First-principles data

At the DFT (r2SCAN) level, tetragonal Ni₂MnGa (space group No. 139) shows an average phonon frequency of the Ni atoms of 187 cm⁻¹, an average phonon frequency of the Mn atoms of 215 cm⁻¹ and an average phonon frequency of the Ga atoms of 177 cm⁻¹.
At the DFT (r2SCAN) level, cubic VMo₃ (space group No. 225) shows an average phonon frequency of the V atoms of 247 cm⁻¹ and an average phonon frequency of the Mo atoms of 202 cm⁻¹.
According to DFT (r2SCAN), NiAs-type PtSn (space group P63/mmc) has an average phonon frequency of the Pt atoms of 103 cm⁻¹ and an average phonon frequency of the Sn atoms of 130 cm⁻¹.
According to DFT (r2SCAN), LaHO (space group P4/nmm) has an average phonon frequency of the La atoms of 137 cm⁻¹, an average phonon frequency of the O atoms of 330 cm⁻¹ and an average phonon frequency of the H atoms of 869 cm⁻¹.
At the DFT (r2SCAN) level, hexagonal La₃CoAlS₇ (space group No. 173) shows an average phonon frequency of the La atoms of 105 cm⁻¹, an average phonon frequency of the Co atoms of 127 cm⁻¹, an average phonon frequency of the Al atoms of 339 cm⁻¹ and an average phonon frequency of the S atoms of 227 cm⁻¹.
According to DFT (r2SCAN), β-silicon triboride has an average phonon frequency of the Si atoms of 346 cm⁻¹ and an average phonon frequency of the B atoms of 701 cm⁻¹.
According to DFT (r2SCAN), rhombohedral GdZnPO (space group No. 166) has an average phonon frequency of the Gd atoms of 129 cm⁻¹, an average phonon frequency of the Zn atoms of 146 cm⁻¹, an average phonon frequency of the P atoms of 280 cm⁻¹ and an average phonon frequency of the O atoms of 378 cm⁻¹.
At the r²SCAN+rVV10 level, tetragonal indium(III) selenide (space group No. 109) shows an average phonon frequency of the In atoms of 124 cm⁻¹ and an average phonon frequency of the Se atoms of 137 cm⁻¹.